* Sc at the Σ5 (001) twist grain boundary in fcc Cu, one solute atom per 0.64 nm²: RPBE (remark: the same calculation in r2SCAN missed its lab check; may depend strongly on the coverage) impurity segregation energy from substitutional solution in bulk copper, energetically most favourable site (negative if bound) -0.60 eV